Simulation summary

SrNi5Ge2 (space group Immm) was studied in r²SCAN, where its mean atoms-in-molecules (AIM) basin volume for Sr equals 16.6 Å³, its mean atoms-in-molecules (AIM) basin volume for Ni equals 13.8 Å³ and its mean atoms-in-molecules (AIM) basin volume for Ge equals 15.5 Å³.
CsTl2Mn3Cl9 (space group No. 166) was studied in r2SCAN+U+rVV10, where its mean atoms-in-molecules (AIM) basin volume for Cs equals 34.2 Å³, its mean atoms-in-molecules (AIM) basin volume for Tl equals 32.5 Å³, its mean atoms-in-molecules (AIM) basin volume for Mn equals 10.8 Å³ and its mean atoms-in-molecules (AIM) basin volume for Cl equals 28.6 Å³.
Within r²SCAN, MgHf5Rh6 (space group No. 71) is found to have a mean atoms-in-molecules (AIM) basin volume for Mg of 5.5 Å³, a mean atoms-in-molecules (AIM) basin volume for Hf of 13.1 Å³ and a mean atoms-in-molecules (AIM) basin volume for Rh of 22.0 Å³.
Ca2MgCr2O8·2H2O (space group P-1) was studied in r2SCAN+U, where its mean atoms-in-molecules (AIM) basin volume for Ca equals 12.0 Å³, its mean atoms-in-molecules (AIM) basin volume for Mg equals 4.7 Å³, its mean atoms-in-molecules (AIM) basin volume for Cr equals 7.6 Å³, its mean atoms-in-molecules (AIM) basin volume for O equals 14.8 Å³ and its mean atoms-in-molecules (AIM) basin volume for H equals 1.3 Å³.